Calculations on an NbOI2-type monolayer of NbOI2 (at +4% biaxial strain, relaxed from a polar start) with r2SCAN+rVV10 (remark: not checked against measurements) yield a 2D stress along the metal–O chain axis (sign convention: tension > 0) of 2.74 N/m and a 2D stress component along the axis of the halogen bridges, tensile positive of 2.66 N/m.